{"formula": "α-BeSO4", "xc": "HSE06@PBE", "theoretical lowest direct band-gap energy E_dir [eV]": 9.405}
{"formula": "ordered Nb0.5Ta0.5Mo", "sg": "Cmmm", "xc": "DFT-LDA", "electronic density of states near the Fermi level (within about 0.2 eV) [states/eV per atom]": 0.637, "average electron speed at the Fermi level [10⁵ m/s]": 6.596}
{"formula": "hexagonal close-packed La", "case": "-2.25% biaxial strain in the (10-10) plane, other dimensions held", "xc": "GGA-PBE", "electronic density of states near the Fermi level (within about 0.2 eV) [states/eV per atom]": 1.830}
{"formula": "wurtzite AlN", "sg": "P6_3mc", "case": "at 2 GPa", "xc": "GGA-PBEsol", "relative volume change [%]": -0.970}